We ran DFT-PBEsol on the Sr4ZnIn3 (110) surface [P4/mmm, tetragonal] (13.9 Å film) and found that its E_vac − EF is 3.02 eV.
We ran DFT-PBEsol on the CrNi5 (110) surface [P4/mmm, tetragonal] (5.2 Å film) (remark: doubtful) and found that its E_vac − EF is 4.92 eV.
When the TiVCoAl (110) surface [F-43m, cubic] (10.5 Å film) is calculated with DFT-r2SCAN, the E_vac − EF is 4.34 eV.
We ran DFT-HSE06 on the MgHfNiZn (110) surface [F-43m, cubic] (11.1 Å film) and found that its E_vac − EF is 3.99 eV.
We ran DFT-PBEsol on a thin (001)-oriented layer of Ti2As (about 14 Å thick, with Zr for the outermost Ti) and found that its E_vac − EF is 3.42 eV.
We ran DFT-PBEsol on the TiMn2Sb (110) surface [Fm-3m, cubic] (4.2 Å film) (remark: doubtful) and found that its E_vac − EF is 4.05 eV.
We ran DFT-PBEsol on the Ba2CuO4 (001) surface [I4/mmm, tetragonal] (19.1 Å film) and found that its E_vac − EF is 3.30 eV.
We ran r²SCAN+D3(BJ) on the HfGe2BiO8 (100) surface [I-4m2, tetragonal] (10.2 Å film) and found that its E_vac − EF is 6.92 eV.